DFT results

[DFT (r2SCAN)] H interstitial in amorphous In-Al-Zn-O (In:Al:Zn = 3:1:2), mean over O sites coordinated by 1 In and 2 Al (remark: a learned potential made the glass; not checked against measurements): energy relative to the average O site, charge +1 = 0.26 eV